{"compound": "isolated Ca atom on defective free-standing ML 1T-PtS2 (one V_S, upper S sublayer)", "system": "TS for passing through the sheet", "method": "r²SCAN+rVV10", "z (mid-plane of the sheet = 0) [Å]": 1.52, "net Bader charge of Ca [e]": 1.49, "Hirshfeld atomic spin moment, Ca [Bohr magnetons]": 0.00, "net spin magnetization [Bohr magnetons]": 0.0, "r_min(Ca–Pt) [Å]": 2.69, "energy penalty for distorting the sheet [eV]": 3.82}